Computed values

amorphous Al2O3 with 7.2 F per nm², reaction Al* + 3 F* + CO(g) → Al vacancy + AlF3(CO)(g) at a top Al atom (originally bonded to 2 O and 2 F), 1.11 nm² cell | ωB97M-V//r²SCAN+rVV10 (remark: not checked against measurements; one patch of a glass that a learned potential made; the surface is metastable, as it has a lower form) | overall reaction energy per removed atom 2.54 eV